With DD-r²SCANH with spin-orbit coupling, we obtain for potassium strontium bismuth oxide (KSrBiO3) (No. 147) a DD-r2SCANH minimum direct gap minus fundamental gap of 0.25 eV. With DD-r²SCANH with spin-orbit coupling, we obtain for lutetium chloride (LuCl3) (No. 176) a DD-r2SCANH minimum direct gap minus fundamental gap of 0.00 eV. Calculations on HgCl·H2O (C2) with DD-r²SCANH with spin-orbit coupling yield a DD-r2SCANH minimum direct gap minus fundamental gap of 0.07 eV. Calculations on rubidium bromide (RbBr2) (No. 12) with DD-r²SCANH with spin-orbit coupling yield a DD-r2SCANH minimum direct gap minus fundamental gap of 0.05 eV. Calculations on bismuth rhenium oxide (Bi4Re2O13) (No. 2) with DD-r²SCANH with spin-orbit coupling yield a DD-r2SCANH minimum direct gap minus fundamental gap of 0.05 eV. With DD-r²SCANH with spin-orbit coupling, we obtain for RbIO3 (No. 160) a DD-r2SCANH minimum direct gap minus fundamental gap of 0.00 eV. Calculations on VO5P (No. 85) with DD-r²SCANH yield a DD-r2SCANH minimum direct gap minus fundamental gap of 0.07 eV. With DD-r²SCANH with spin-orbit coupling, we obtain for defect chalcopyrite Ga2CdTe4 a DD-r2SCANH minimum direct gap minus fundamental gap of 0.04 eV. Calculations on N-phase NbNaO3 with DD-r²SCANH with spin-orbit coupling yield a DD-r2SCANH minimum direct gap minus fundamental gap of 0.00 eV. With DD-r²SCANH with spin-orbit coupling, we obtain for cesium telluride (Cs2Te3) (No. 36) a DD-r2SCANH minimum direct gap minus fundamental gap of 0.04 eV. With DD-r²SCANH with spin-orbit coupling, we obtain for cesium magnesium bromide (Cs4MgBr6) (No. 128) a DD-r2SCANH minimum direct gap minus fundamental gap of 0.00 eV. Calculations on lead yttrium copper sulfide (PbYCuS3) (No. 63) with DD-r²SCANH with spin-orbit coupling yield a DD-r2SCANH minimum direct gap minus fundamental gap of 0.34 eV. With DD-r²SCANH with spin-orbit coupling, we obtain for lead iodide (PbI2) (No. 58) a DD-r2SCANH minimum direct gap minus fundamental gap of 0.13 eV. Calculations on skutterudite Sn3Ir2Se3 (R-3) with DD-r²SCANH with spin-orbit coupling yield a DD-r2SCANH minimum direct gap minus fundamental gap of 0.00 eV. Calculations on thallium copper hafnium sulfide (TlCuHfS3) (No. 63) with DD-r²SCANH with spin-orbit coupling yield a DD-r2SCANH minimum direct gap minus fundamental gap of 0.01 eV. With DD-r²SCANH with spin-orbit coupling, we obtain for LuHO (No. 216) a DD-r2SCANH minimum direct gap minus fundamental gap of 0.55 eV. With DD-r²SCANH with spin-orbit coupling, we obtain for barium oxide (BaO) (No. 160) a DD-r2SCANH minimum direct gap minus fundamental gap of 0.17 eV. With DD-r²SCANH with spin-orbit coupling, we obtain for Ge2S5H2 (No. 43) a DD-r2SCANH minimum direct gap minus fundamental gap of 0.02 eV. With DD-r²SCANH with spin-orbit coupling, we obtain for rubidium lithium copper bromide (RbLiCu2Br4) (No. 23) a DD-r2SCANH minimum direct gap minus fundamental gap of 0.98 eV. With DD-r²SCANH with spin-orbit coupling, we obtain for Li2GeF6 (No. 136) a DD-r2SCANH minimum direct gap minus fundamental gap of 0.00 eV. Calculations on cesium scandium tin oxide (CsScSn2O6) (No. 12) with DD-r²SCANH with spin-orbit coupling yield a DD-r2SCANH minimum direct gap minus fundamental gap of 0.00 eV. With DD-r²SCANH with spin-orbit coupling, we obtain for Sr3BeO4 (R-3c) a DD-r2SCANH minimum direct gap minus fundamental gap of 0.00 eV. With DD-r²SCANH with spin-orbit coupling, we obtain for NbTaSe2Cl2 (No. 31) a DD-r2SCANH minimum direct gap minus fundamental gap of 0.08 eV. Calculations on calcium copper iodide (CaCuI3) (No. 12) with DD-r²SCANH with spin-orbit coupling yield a DD-r2SCANH minimum direct gap minus fundamental gap of 0.05 eV.